First-principles data

formula	symmetry	case	method	remark	isotropic hyperfine coupling constant of ⁶⁷Zn [MHz]	⁶⁷Zn anisotropic hyperfine constant b (A∥ = a + 2b) [MHz]
ZnO (zinc oxide)	-	As(O) defect, charge 0, spin 1/2, about Cs symmetry, nucleus: Zn with 3 O at 1.95 to 1.97 Å and 1 As at 2.33 Å, 2.33 Å from the atom with the most spin	HSE06	the isotropic part lacks core polarization	9.30	4.30
Si (silicon)	-	Zn(Si)-Zn(Si) associate, charge 0, spin 1, about D3d symmetry, nucleus: Zn with 3 Si at 2.38 Å and 1 Zn at 2.80 Å, part of the defect, 2.38 Å from the atom with the most spin, mean of 2 alike	HSE06	the ground state is unsure; probably depends on the cell's size; the isotropic part lacks core polarization	-15.9	-3.18
InGaZnO4 (IGZO)	No. 10	Mg(Zn)-V(Zn) associate, Ga and Zn ordered in rows, charge -1, spin 1/2, about C1 symmetry, nucleus: Zn with 4 O at 1.97 to 1.99 Å, 1.99 Å from the atom with the most spin	HSE06	this charge is never the stable one; the isotropic part lacks core polarization	-15.6	-1.15